| Formula | Space group | Case | Theory | Remark | Result |
|---|---|---|---|---|---|
| Al4CaMg | F-43m | Y replacing Ca, substitution level 1/8 | OFR2 | doubtful | density of states within about 0.4 eV of the Fermi level 0.529 states/eV per atom |
| InO3Rh(100) surface | Pnma | 5.4 Å thick film | DFT-HSE06 | - | theoretical smallest direct gap 1.538 eV |
| ordered MgZr0.5Ti0.5(110) surface | P4mm | 4.2 Å thick film | DFT-HSE06 | - | density of states within about 0.2 eV of the Fermi level 0.849 states/eV per atom |
| D019 Co3Mo | - | Ga replacing Co, substitution level 1/18 | DFT-PBEsol | - | density of states within about 0.4 eV of the Fermi level 0.947 states/eV per atom; spin polarisation near the Fermi level 0.04 %; net spin moment of the cell 0.278 μB; largest spin moment on one atom 0.053 μB |
| ordered Hg0.2Zn0.8Te | I-4m2 | neutral Zn vacancy defect (site 1 of 2), 30-atom simulation cell | PBEsol+D3(BJ) | doubtful: the moment doesn't fit the electron count, so bands are partly filled on this k-mesh | net spin moment of the cell 0.562 μB; largest spin moment on one atom 0.041 μB |
| Al6NiRu3 | Amm2 | neutral Al vacancy defect (site 2 of 6), 30-atom simulation cell, with respect to the elemental phases | DFT-HSE06 | doubtful: it includes the strain energy of another functional's geometry | defect formation energy 2.50 eV |
| AgAu3Sn(010) surface | C2/c | 14.8 Å thick film | DFT-PBEsol | - | mean distance to the nearest neighbour 2.843 Å; distance between the film's outermost nuclei 13.05 Å; shortest distance between two atoms 2.759 Å |
| Ca5LiSnZn5 | Imm2 | - | SG4 | - | energy of formation -0.23 eV/atom |
| ordered In0.6Ga0.4As0.2Sb0.8(010) surface | Cm | 8.9 Å thick film | HISS | - | theoretical band gap 1.44 eV |
| PdSnS4 | C2/m | neutral S interstitial, 36-atom cell | r2SCAN+D3(BJ) | - | largest shift of a host atom 0.401 Å |
| Ge3Ir2Ti3 | P-62m | Ga replacing Ge, substitution level 1/9 | DFT (LDA) | - | density of states within about 0.4 eV of the Fermi level 0.640 states/eV per atom |
| YbAu3 | Pmmn | (100) surface, 9.9 Å film | DFT-r2SCAN | doubtful | mean distance to the nearest neighbour 2.941 Å; distance between the film's outermost nuclei 7.527 Å; shortest distance between two atoms 2.858 Å |
| AuGaZn2(110) surface | P4/mmm | 12.3 Å thick film | DFT-r2SCAN | - | density of states within about 0.2 eV of the Fermi level 0.247 states/eV per atom |
| Sr8MgIn2 | Immm | (010) surface, 9.6 Å film | optB88-vdW | - | density of states within about 0.2 eV of the Fermi level 0.891 states/eV per atom |
| MnPt2Cu6 | C2/m | (100) surface, 5.3 Å film | DFT-r2SCAN | not the ground state | surface energy 1.84 J/m2 |
| Co3Pd2 | P63/mmc | - | AM05 | - | energy of formation 0.10 eV/atom |